InAs (F-43m) with Si on 1.56% of the As sites (2.8×10²⁰ cm⁻³), periodic array of neutral dopants, at the undoped r2SCAN+rVV10 lattice, no spin-orbit coupling by LAK on r2SCAN geometries (remark: not checked against measurements) => Ω_cell × rms hole–dopant matrix element Mkk′ for k and k′ 0.45 Å⁻¹ apart at 0.17 eV from the band edge 65 eV Å³
the reaction TiNBr* → TiN* + Br* on N/Ti-terminated TiN(100) by harmonic transition-state theory on rev-vdW-DF2 (remark: this method missed its lab check on barriers) => log10(kf/s⁻¹) at 200 °C 1.2, log10(kf/s⁻¹) at 300 °C 3.2, log10(kf/s⁻¹) at 400 °C 4.5, log10 of the backward rate constant in site⁻¹ s⁻¹ at 300 °C and unit coverages 12.0